Task: estimate the revTPSS result for SnAuZr in Pnma.
Answer: calculated band gap 0.00 eV

Task: estimate the r2SCAN-L result for Zr5S4 in I4/m (+0.75% biaxial strain in the (001) plane).
Answer: calculated band gap 0.00 eV

Task: estimate the HSE06+D3 result for Pt2TiS3Se3 in P3m1 (-0.8% biaxial strain in the (0001) plane).
Answer: calculated band gap 0.68 eV

Task: estimate the vdW-DF2 result for Pb5Se6 in R-3m.
Answer: calculated band gap 0.00 eV

Task: estimate the r2SCAN+D3(BJ) result for HfPt2S6 in C2/m.
Answer: calculated band gap 0.98 eV

Task: estimate the hybrid DFT (HSE06) result for Ga7N3As3Sb in Imm2 (-1% uniaxial strain along [100]).
Answer: calculated band gap 0.00 eV

Q: What does hybrid DFT (HSE06) give for Sn3In3Co4 in P2/c?
A: The calculated band gap is 0.00 eV.

Q: What does hybrid DFT (HSE06) give for Ti2HfPb3O9 in Pm?
A: The calculated band gap is 3.30 eV.

Q: What does vdW-DF3-opt1 give for Ag8Zr in I4/mmm?
A: The calculated band gap is 0.00 eV.

Q: What does hybrid DFT (HSE06) give for Co5IrSc6 in Cmmm (+4.5% uniaxial strain along [001])?
A: The calculated band gap is 0.00 eV.

Task: estimate the HSE06+D3(BJ) result for LiNCO in R-3.
Answer: calculated band gap 6.51 eV

Task: estimate the DFT (PBEsol) result for ordered Mg0.25Hg0.75Te in R3m.
Answer: calculated band gap 0.00 eV

Q: What does evGW@r2SCAN give for SnZrS4 in P-4m2?
A: The calculated band gap is 2.10 eV.

Task: estimate the DFT-LDA result for ZrPb in I41/amd.
Answer: calculated band gap 0.00 eV

Q: What does HSE06+D3 give for ZrTeSe4 in C2/m (-1.5% biaxial strain in the (100) plane)?
A: The calculated band gap is 1.05 eV.

Q: What does hybrid DFT (HSE06) give for PuLi3O4 in I4/mmm (remark: doubtful)?
A: The calculated band gap is 0.00 eV.

Task: estimate the MS-B86bl result for IrSi in Pmmn.
Answer: calculated band gap 0.00 eV

Q: What does SCAN give for Fe3Ge in Pm-3n?
A: The calculated band gap is 0.00 eV.

Q: What does DFT (PBEsol) give for Cu4Ag3In3Sn2 in R3m (on the lattice of Au4Ag3In3Sn2)?
A: The calculated band gap is 0.00 eV.

Q: What does GW (G₀W₀@r2SCAN) give for ordered Mg0.25Zn0.75Se in P-43m?
A: The calculated band gap is 3.04 eV.

Task: estimate the evGW@r2SCAN result for Ga2ZrF8 in C2/m (on the lattice of TiGa2F8).
Answer: calculated band gap 8.50 eV

Experiment gives GeSe2 (amorphous) an optical gap of 2.18 eV (298 K, Tauc gap).
Q: What does rVV10 give for GeSe2 in I-42d (remark: doubtful: it relaxed to a cell whose proportions differ from the given one's by over 8%)?
A: The calculated band gap is 1.00 eV.

Task: estimate the DFT (PBEsol) result for ordered RhPSe0.75S0.25 in R3.
Answer: calculated band gap 1.20 eV

Q: What does hybrid DFT (HSE06) give for Sn3W2S2Se8 in P3m1?
A: The calculated band gap is 0.00 eV.